Calculated properties

V4CoRu3 [Im-3m] / HSEsol / magnetization M: 0.56 μ_B/atom
Br4MnPb [P2/m, No. 10], 2D form, 1 layer / HISS / magnetization M: 0.83 μ_B/atom
DyNiIn2 [Cmcm], (001) surface, 3.7 Å film / MS-PBEl / magnetization M: 1.21 μ_B/atom
ZnMoF6 [R-3] / PBEsol / magnetization M: 0.25 μ_B/atom
Co2FeIn [Immm, No. 71] / HSE06 / magnetization M: 1.71 μ_B/atom
(100)-oriented Fe2NiW surface [I-4m2, No. 119], 7.2 Å film / r²SCAN / magnetization M: 1.09 μ_B/atom
Mg2O8OsRu [P2, No. 3] / SOGGA / magnetization M: 0.14 μ_B/atom
(100)-oriented Cu6MnPt2 surface [C2/m, No. 12], 10.5 Å film / r²SCAN (remark: not the ground state) / magnetization M: 0.49 μ_B/atom